Formula	Symmetry	Functional	ρλ product along the least favorable axis [×10⁻¹⁶ Ω m²]
LaRh2GeP	P4/nmm	r2SCAN meta-GGA	39.5